Simulation summary

When GdNiBC [P4/nmm] is calculated with r2SCAN, the colour CIELAB (L*) is 75, the colour CIELAB (a*) is -2, the colour CIELAB (b*) is 3 and the colour CIELAB (C*) is 3.
We ran HSE06 on CsAgPuCl5 [C2/c] and found that its calculated band gap is 3.46 eV.